Simulation summary

| Compound | Space group | Method | Average Bader volume of Sr [Å³] | Average Bader volume of Y [Å³] | Average Bader volume of Se [Å³] |
|---|---|---|---|---|---|
| Sr5YSe6 | C2/m | r2SCAN+rVV10 | 19.3 | 16.5 | 38.9 |